Computed values

Calculations on CaPd$_{2}$Ge [Pnma, orthorhombic] with r2SCAN meta-GGA yield a states at the Fermi level of 0.37 per eV per atom.

Calculations on VMoCr14 [Cmmm] with r2SCAN meta-GGA yield a states at the Fermi level of 0.19 per eV per atom.

Calculations on cubic potassium hexabromoiridate with r2SCAN+rVV10 yield a states at the Fermi level of 0.52 per eV per atom.

With r2SCAN meta-GGA, we obtain for Cu$_{2}$PS$_{3}$ [Imm2, orthorhombic] a states at the Fermi level of 0.18 per eV per atom.

Calculations on La$_{2}$Ni$_{5}$Zn$_{5}$ [Pmmm, orthorhombic] with r2SCAN meta-GGA yield a states at the Fermi level of 0.58 per eV per atom.

With r2SCAN meta-GGA, we obtain for Fe$_{6}$SiB$_{2}$ [Immm, orthorhombic] a states at the Fermi level of 0.62 per eV per atom.

Calculations on Sc$_{3}$Ni [Pnma, orthorhombic] with r2SCAN meta-GGA yield a states at the Fermi level of 1.08 per eV per atom.

Calculations on NbSi [P2$_{1}$3, cubic] with r2SCAN meta-GGA yield a states at the Fermi level of 0.41 per eV per atom.

With r2SCAN meta-GGA, we obtain for Ba$_{2}$SbO$_{5}$ [Pnma, orthorhombic] a states at the Fermi level of 0.47 per eV per atom.

Calculations on VMo$_{2}$Cr [Fm$\bar{3}$m, cubic] with r2SCAN meta-GGA yield a states at the Fermi level of 0.55 per eV per atom.

With r2SCAN meta-GGA, we obtain for NiIr$_{3}$Si$_{2}$ [Pmc2$_{1}$, orthorhombic] a states at the Fermi level of 0.53 per eV per atom.

With r2SCAN meta-GGA, we obtain for YMgNi2Ge2 [P-3m1] a states at the Fermi level of 0.49 per eV per atom.

With r2SCAN meta-GGA, we obtain for Ca$_{2}$CuGa$_{3}$ [Cm, monoclinic] a states at the Fermi level of 0.48 per eV per atom.

With r2SCAN meta-GGA, we obtain for orthorhombic monostrontium ruthenate a states at the Fermi level of 0.24 per eV per atom.

Calculations on Pt$_{2}$Cu$_{3}$Zn$_{3}$ [Pmmm, orthorhombic] with r2SCAN meta-GGA yield a states at the Fermi level of 0.30 per eV per atom.

Calculations on ThNiIn [P$\bar{6}$2m, hexagonal] with r2SCAN meta-GGA yield a states at the Fermi level of 0.51 per eV per atom.